First-principles data

monoclinic HfO₂ [P2₁/c], V_{O}–W_{Hf} pair, O site in a shell of 3 Hf, mean radius 2.08 Å, charge states +3 and +2 with net moments of 1 μB and 2 μB respectively
functional: r2SCAN
remark: the spin is unsure; the pair isn't bound at some charges
generalised configuration coordinate offset ΔQ between the +3 and +2 charge states: 2.14 amu^½ Å
peak atomic displacement for the +3/+2 charge-state pair: 0.13 Å

rhombohedral LaAlO3 [R-3c], vanadium (V, which isn't a vacancy) on Al's site, net spin 0 μB at charge +2 and 1 μB at charge +1
functional: HISS
generalised configuration coordinate offset ΔQ between the +2 and +1 charge states: 1.64 amu^½ Å
peak atomic displacement for the +2/+1 charge-state pair: 0.09 Å